## PaOI2 in R3m
r2SCAN+rVV10 results
average Bader volume of Pa: 18.8 Å^3
average Bader volume of O: 11.4 Å^3
average Bader volume of I: 39.1 Å^3

## Y3InS in Pnma
r2SCAN+rVV10 results
average Bader volume of Y: 19.9 Å^3
average Bader volume of In: 43.5 Å^3
average Bader volume of S: 26.6 Å^3

## Ba4Sn3O10 in I4/mmm
r2SCAN results
average Bader volume of Ba: 22.7 Å^3
average Bader volume of Sn: 9.6 Å^3
average Bader volume of O: 13.7 Å^3

## CsFeMo2O8 in P-3m1
r2SCAN+U results
average Bader volume of Cs: 35.4 Å^3
average Bader volume of Fe: 7.4 Å^3
average Bader volume of Mo: 11.5 Å^3
average Bader volume of O: 18.1 Å^3

## Cs2NaRhBr6 in P-3m1
r2SCAN+rVV10 results
average Bader volume of Cs: 38.8 Å^3
average Bader volume of Na: 8.6 Å^3
average Bader volume of Rh: 14.7 Å^3
average Bader volume of Br: 36.4 Å^3

## C5H6N4O in P21
r2SCAN+rVV10 results
average Bader volume of C: 8.1 Å^3
average Bader volume of H: 4.1 Å^3
average Bader volume of O: 14.2 Å^3
average Bader volume of N: 14.7 Å^3

## Ca4Zn3 in R-3m
r2SCAN results
average Bader volume of Ca: 17.7 Å^3
average Bader volume of Zn: 41.1 Å^3

## C16H16CaO5S in Cmc21
r2SCAN+rVV10 results
average Bader volume of Ca: 11.7 Å^3
average Bader volume of H: 6.3 Å^3
average Bader volume of C: 10.7 Å^3
average Bader volume of O: 16.5 Å^3
average Bader volume of S: 16.4 Å^3